First-principles data

- fluorite zirconium oxide: vdW-DF-cx lowest optical phonon at the zone centre (negative if imaginary) 259.6 cm⁻¹
- wurtzite cadmium(II) sulfide, (0001) plane strained biaxially by +1.5%: DFT (PBE) lowest optical phonon at the zone centre (negative if imaginary) 44.29 cm⁻¹
- InS (indium monosulfide) in P6̄m2: SevenNet-l3i5+D3(BJ) (machine-learned potential) lowest optical phonon at the zone centre (negative if imaginary) 18.01 cm⁻¹
- ZnSiN₂ (zinc silicon nitride) in R3m: PET-OMAD-S (machine-learned potential) lowest optical phonon at the zone centre (negative if imaginary) 173.4 cm⁻¹
- intermetallic W₂IrAg in Pmm2: DFT (PBE) lowest optical phonon at the zone centre (negative if imaginary) 81.43 cm⁻¹
- CoAg in Cmmm: EAM (force field) lowest optical phonon at the zone centre (negative if imaginary) -70.49 cm⁻¹
- hexagonal diamond silicon: spline MEAM (force field) lowest optical phonon at the zone centre (negative if imaginary) 156.7 cm⁻¹
- LiCuZr4S8 in F-43m: SevenNet-l3i5 (machine-learned potential) lowest optical phonon at the zone centre (negative if imaginary) 60.88 cm⁻¹
- ordered AlSe₀.₇₅S₀.₂₅ in P6̄m2: PET-MAD-S 1.6+D3(BJ) (machine-learned potential) lowest optical phonon at the zone centre (negative if imaginary) 14.92 cm⁻¹
- ordered In₀.₅Ga₀.₅P₀.₅As₀.₅ in P4̄m2: PET-OMat-S (machine-learned potential) lowest optical phonon at the zone centre (negative if imaginary) 54.60 cm⁻¹
- ordered Mg₀.₅Zn₀.₅O in R3̄m, uniaxial strain ∥ [11̄00]: -2.4%: DFT (PBEsol) lowest optical phonon at the zone centre (negative if imaginary) 152.2 cm⁻¹, mean electronic relative permittivity 4.004, long-wavelength refractive index (mean over directions) 2.001
- zinc-blende manganese mononitride, (110) plane strained biaxially by -2%: r2SCAN meta-GGA lowest optical phonon at the zone centre (negative if imaginary) 521.2 cm⁻¹